cubic VZn3 (Pm-3m), ε_biax = -4.5% in the (001) plane, all other strains zero by DFT (PBE) -> lowest optical phonon at the zone centre (negative if imaginary) 170.1 cm⁻¹
Bi2Te3 (dibismuth tritelluride), atomically thin sheet by DFT (PBEsol) -> lowest optical phonon at the zone centre (negative if imaginary) 36.98 cm⁻¹
tetragonal LiCu6Cd (P4/mmm) by PET-OMat-S (machine-learned potential) -> lowest optical phonon at the zone centre (negative if imaginary) 89.49 cm⁻¹
hexagonal CoSe (cobalt monoselenide) (P6_3/mmc), 2 GPa by PET-OMat-S (machine-learned potential) -> lowest optical phonon at the zone centre (negative if imaginary) 90.40 cm⁻¹
orthorhombic ordered W0.5Mo0.5Se2 (Pmmn), -0.5% axial strain in the [010] direction by MACE-MPA-0+D3(BJ) (machine-learned potential) -> lowest optical phonon at the zone centre (negative if imaginary) 22.11 cm⁻¹
tetragonal GdScSi4 (I-4m2) by MACE-MPA-0 (machine-learned potential) -> lowest optical phonon at the zone centre (negative if imaginary) 30.49 cm⁻¹
tetragonal ordered Ta0.5Nb0.5Ir (P4/mmm), biaxially strained by +1.6% in the (001) plane by MACE-MPA-0 (machine-learned potential) -> lowest optical phonon at the zone centre (negative if imaginary) 68.65 cm⁻¹
cubic CsAlO2 (caesium aluminate) (Fd-3m) by DFT (PBEsol) -> lowest optical phonon at the zone centre (negative if imaginary) -47.27 cm⁻¹, mean electronic relative permittivity 3.310, long-wavelength refractive index (mean over directions) 1.819, birefringence (extraordinary less ordinary index) 0.000
GaSe (gallium monoselenide), atomically thin sheet by PW91 -> lowest optical phonon at the zone centre (negative if imaginary) 53.82 cm⁻¹
KAuZrS3 (Cmcm) by PET-OMAD-S+D3(BJ) (machine-learned potential) -> lowest optical phonon at the zone centre (negative if imaginary) -25.03 cm⁻¹
rhombohedral Zn3HgSeTe3 (R3m) by Stillinger-Weber (force field) -> lowest optical phonon at the zone centre (negative if imaginary) 34.35 cm⁻¹
Pt3Cu (Pmmm), at 2.5 GPa by PET-MAD-S 1.6 (machine-learned potential) -> lowest optical phonon at the zone centre (negative if imaginary) 77.03 cm⁻¹
tetragonal Li2PbNP (P4/mmm) by DFT (PBE) -> lowest optical phonon at the zone centre (negative if imaginary) -58.03 cm⁻¹
rhombohedral Bi3SbSe6 (R3m) by DFT (LDA) -> lowest optical phonon at the zone centre (negative if imaginary) 22.70 cm⁻¹
hexagonal ordered InSe0.5S0.5 (P-6m2) by DFT (LDA) -> lowest optical phonon at the zone centre (negative if imaginary) 23.63 cm⁻¹
rhombohedral ZnSnN2 (zinc tin nitride) (R3m) by PET-OMAD-S (machine-learned potential) -> lowest optical phonon at the zone centre (negative if imaginary) 88.77 cm⁻¹